formula & space group & method & magnetisation [T] & spin polarisation at Fermi level [%] \\
\hline
hexagonal Mg14MnCu & P-6m2, No. 187 & r2SCAN meta-GGA & 0.14 & -12 \\